DFT results

- LaScSe2O2 in Aea2, #41: r²SCAN mean distance from La to its 4 nearest neighbours 2.387 Å